{"formula": "BaF2(111)", "case": "reaction Ba* + 2 F* + 2 PEt3(g) → Ba vacancy + BaF2(PEt3)2(g) at a top Ba atom (originally bonded to 7 F), 1.48 nm² cell", "xc": "rev-vdW-DF2//r2SCAN+rVV10", "remark": "not checked against measurements", "overall energy of reaction per atom etched [eV]": 4.32}
{"formula": "α-AlF₃(01-12) with a single AlF₃ ad-unit", "case": "reaction Al* + 3 F* + C2H6(g) → AlF2(C2H5)(g) + HF(g) at the added Al atom (originally bonded to 5 F), 1.92 nm² cell", "xc": "ωB97M-V//r2SCAN+rVV10", "remark": "r2SCAN+rVV10 missed its lab check on which materials etch", "overall energy of reaction per atom etched [eV]": 5.11}
{"formula": "β-ZrF₄(100) carrying one extra ZrF₄ formula unit", "case": "reaction Zr* + 4 F* + 4 HCl(g) → ZrCl4(g) + 4 HF(g) at the added Zr atom (originally bonded to 6 F), 1.54 nm² cell", "xc": "HSE06-D3(BJ)//r2SCAN+rVV10", "remark": "r2SCAN+rVV10 missed its lab check on which materials etch", "overall energy of reaction per atom etched [eV]": 2.19}
{"formula": "amorphous form of AlOF", "case": "reaction Al* + 3 F* + Zn(C2H5)2(g) → Al vacancy + AlF2(C2H5)(g) + ZnF(C2H5)(g) at a top Al atom (originally bonded to 4 F and 2 O), in a rebuilt form of the surface, 1.39 nm² cell", "xc": "HSE06-D3(BJ)//r2SCAN+rVV10", "remark": "r2SCAN+rVV10 missed its lab check on which materials etch; one site of one small amorphous model", "overall energy of reaction per atom etched [eV]": 5.79}
{"formula": "F-terminated wurtzite ZnO(10-10) with 11.9 F/nm²", "case": "reaction Zn* + 2 F* + 2 Hdmae(g) → Zn vacancy + Zn(dmae)2(g) + 2 HF(g) (dmae = 2-dimethylaminoethoxide) at a top Zn atom (originally bonded to 4 F and 1 O), 1.34 nm² cell", "xc": "rev-vdW-DF2//r2SCAN+rVV10", "remark": "r2SCAN+rVV10 missed its lab check on which materials etch; the surface is metastable, as it has a lower form", "overall energy of reaction per atom etched [eV]": 1.96}
{"formula": "bulk ZnCl2", "sg": "Pna21", "case": "etch reaction ZnCl2(s) + Hacac(g) → ZnCl(acac)(g) + HCl(g)", "xc": "r2SCAN+rVV10", "overall energy of reaction per atom etched [eV]": 1.68}
{"formula": "bulk Cu crystal", "sg": "Fm-3m", "case": "etch reaction Cu(s) + HCl(g) + PMe3(g) → CuCl(PMe3)(g) + 0.5 H2(g)", "xc": "rev-vdW-DF2//r2SCAN+rVV10", "remark": "only r2SCAN+rVV10 has a lab check's verdict", "overall energy of reaction per atom etched [eV]": -0.32}
{"formula": "non-crystalline Al₂O₃ with 7.2 F atoms per square nanometre", "case": "reaction Al* + 3 F* + 2 pyridine(g) → Al vacancy + AlF3(py)2(g) (py = pyridine) at a top Al atom (originally bonded to 2 O and 2 F), 1.11 nm² cell", "xc": "HSE06-D3(BJ)//r2SCAN+rVV10", "remark": "not checked against measurements; one patch of a glass that a learned potential made; the surface is metastable, as it has a lower form", "overall energy of reaction per atom etched [eV]": 0.48}
{"formula": "GaF3(01-12) at its sixfold site", "case": "reaction Ga* + 3 F* + Hhfac(g) → Ga vacancy + GaF2(hfac)(g) + HF(g) at a top Ga atom (originally bonded to 6 F), 2.01 nm² cell", "xc": "RPBE//r2SCAN+rVV10", "remark": "r2SCAN+rVV10 missed its lab check on which materials etch", "overall energy of reaction per atom etched [eV]": 1.56}
{"formula": "YF₃(010)", "case": "reaction Y* + 3 F* + 3 HCl(g) → Y vacancy + YCl3(g) + 3 HF(g) at a top Y atom (originally bonded to 8 F), 1.66 nm² cell", "xc": "r2SCAN+rVV10", "remark": "this method missed its lab check on which materials etch", "overall energy of reaction per atom etched [eV]": 6.68}
{"formula": "amorphous form of HfOF₂", "case": "reaction Hf* + 4 F* + 2 SiBr4(g) → Hf vacancy + HfF2Br2(g) + 2 SiFBr3(g) at a top Hf atom (originally bonded to 6 F), 1.39 nm² cell", "xc": "RPBE//r2SCAN+rVV10", "remark": "r2SCAN+rVV10 missed its lab check on which materials etch; one site of one small amorphous model", "overall energy of reaction per atom etched [eV]": 0.29}
{"formula": "fluorinated monoclinic HfO2(-111), with 18.3 F per nm²", "case": "reaction Hf* + 4 F* + CO(g) → Hf vacancy + HfF4(CO)(g) at a top Hf atom (originally bonded to already come out onto the surface, 6.3 Å from its site, and has 6 F), in a rebuilt form of the surface, 1.31 nm² cell", "xc": "r2SCAN+rVV10", "remark": "not checked against measurements; the surface has many rebuilt forms, and lower ones may exist; the surface is metastable, as it has a lower form", "overall energy of reaction per atom etched [eV]": 2.49}
{"formula": "α-PdCl₂ (110) surface", "case": "reaction Pd* + 2 Cl* + CO(g) → Pd vacancy + PdCl2(CO)(g) at a top Pd atom (originally bonded to 4 Cl), 1.55 nm² cell", "xc": "HSE06-D3(BJ)//r2SCAN+rVV10", "remark": "not checked against measurements", "overall energy of reaction per atom etched [eV]": 3.89}
{"formula": "solid ZrF₄", "sg": "C2/c", "case": "etch reaction ZrF4(s) + 2 THF(g) → ZrF4(THF)2(g)", "xc": "ωB97M-V//r2SCAN+rVV10", "remark": "only r2SCAN+rVV10 has a lab check's verdict", "overall energy of reaction per atom etched [eV]": 0.65}
{"formula": "MnCl2(10-14)", "case": "reaction Mn* + 2 Cl* + CO(g) → Mn vacancy + MnCl2(CO)(g) at a top Mn atom (originally bonded to 5 Cl), 1.58 nm² cell", "xc": "r2SCAN+rVV10", "remark": "not checked against measurements", "overall energy of reaction per atom etched [eV]": 2.42}
{"formula": "bulk CdF2", "sg": "Fm-3m", "case": "etch reaction CdF2(s) + 2 Hhfac(g) → Cd(hfac)2(g) + 2 HF(g)", "xc": "RPBE//r2SCAN+rVV10", "remark": "only r2SCAN+rVV10 has a lab check's verdict", "overall energy of reaction per atom etched [eV]": 0.88}